C18H8N5S2 (P21/m) / r2SCAN+rVV10 / nearest neighbours (C–H) 1.08 Å / nearest neighbours (C–N) 1.16 Å / nearest neighbours (C–C) 1.36 Å / nearest neighbours (N–S) 1.61 Å
La2Pd7Al12 (P-6) / r2SCAN / plasma frequency 3.22 eV / rms Fermi velocity 5.11 ×10⁵ m/s / resistivity times mean free path 26.0 ×10⁻¹⁶ Ω m² / lowest plasma frequency 1.93 eV / highest plasma frequency 4.87 eV / resistivity times mean free path along best axis 12.2 ×10⁻¹⁶ Ω m²
Na2AuP (Cmcm) / r2SCAN / shear modulus 17.0 GPa / Young's modulus 44.0 GPa / Poisson ratio 0.30 / density 5.33 g/cm³ / hydrostatic bulk modulus 34.7 GPa / universal anisotropy index 3.1
KHg2Np3Cl12 (C2/m) / r2SCAN+U / electrons per atom (filled shells, K 3p) 6.0 / band centre from the valence band top (filled shells, K 3p) -12.85 eV / electrons per atom (filled shells, Hg 5d) 10 / band centre from the valence band top (filled shells, Hg 5d) -4.19 eV / electrons per atom (filled shells, Np 6d) 1.9 / electrons per atom (filled shells, Np 5f) 3.9